Simulation summary

At the HSE06 level, GaHfSb in P4/nmm, #129 shows a calculated energy gap of 0.00 eV.

At the HSE06 level, MgCaPH in R-3m, #166 (+2% biaxial strain in the (11-20) plane) shows a c-axis length of 29.75 angstrom, a crystal density of 2.096 g/cm3, an average nearest-neighbor distance of 2.275 angstrom, a d_min(P–first shell) of 2.522 angstrom, a maximum first-shell bond length around phosphorus of 2.541 angstrom and an out-of-plane strain normal to (11-20) of -1.077 %.